First-principles data

Q: What does HSE06@PBE give for substitutional tellurium on the sulfur site (Te_S) (site 4 of 4) in a sheet of Mo3S4Se2 (1 out of 12) (remark: doubtful)?
A: The electron affinity is 3.40 eV.

Q: What does PBE+D3(BJ) give for a sheet of gamma-GaSe in R3m (2 layers)?
A: The electron affinity is 3.97 eV.
As measured, GaSe (phase not stated) has an electron affinity of 3.35 eV.

Q: What does PBE+D3(BJ) give for a sheet of InTe in R3m (3 layers) (remark: doubtful)?
A: The electron affinity is 4.19 eV.

Q: What does RPBE give for the (100) facet of zinc chloride (ZnCl2) in Pna2_1 (film thickness 12.8 Å)?
A: The electron affinity is 3.52 eV.

Q: What does HSE06 hybrid DFT give for a (010)-oriented α-PbO2-type TiO2 surface (film thickness 11.2 Å)?
A: The electron affinity is 3.96 eV.
Experimentally, TiO2 (rutile, P42/mnm) has an electron affinity of 4 eV (single crystal, derived from Au barrier height, assuming effective mass 9 m0, Au Schottky barrier).

Task: estimate the r2SCAN+D3(BJ) result for a (001)-oriented α-cristobalite SiO2 surface (film thickness 8.7 Å).
Answer: electron affinity 4.30 eV
Measurements on SiO2 (phase not stated) find an electron affinity of 0.9 eV.

Q: What does DFT (PBE) give for an ultrathin sheet of MoSTe (+1% in-plane biaxial strain) (remark: doubtful)?
A: The electron affinity is 3.55 eV.

Q: What does PW91 give for a (110)-oriented ordered PbS0.2Se0.8 surface in I4/mmm (film thickness 9.1 Å)?
A: The electron affinity is 3.59 eV.

Task: estimate the r2SCAN meta-GGA result for the (110) facet of titanium nickel silicide (TiNiSi) in F-43m (film thickness 9.9 Å).
Answer: electron affinity 4.10 eV

Q: What does HSE06@PBE give for a sheet of SnGeSeTe in P21/m (2 layers)?
A: The electron affinity is 3.76 eV.

Q: What does DFT (PBEsol) give for the (11-20) facet of rubidium gadolinium selenide (RbGdSe2) in R-3m (film thickness 6.3 Å)?
A: The electron affinity is 3.16 eV.

Task: estimate the r2SCAN meta-GGA result for a (100)-oriented ordered Ge0.25Si0.75 surface in Pmn2_1 (H-passivated thin film, t = 11.6 Å).
Answer: electron affinity 3.54 eV

Task: estimate the HSE06 hybrid DFT result for a sheet of HfSnS4.
Answer: electron affinity 6.13 eV

Q: What does r2SCAN meta-GGA give for a (11-20)-oriented anti-CdCl2-type Cs2O surface (film thickness 6.2 Å)?
A: The electron affinity is 1.21 eV.
Experimentally, Cs2O (R-3m) has an electron affinity of 0.6 eV (approximate).

Task: estimate the HSE06@PBE result for the (010) surface of HfSnO4 in Cmmm (13.7 Å film).
Answer: electron affinity 5.06 eV

Q: What does DFT (PBEsol) give for a sheet of ZrTiSeS5 (remark: doubtful)?
A: The electron affinity is 5.18 eV.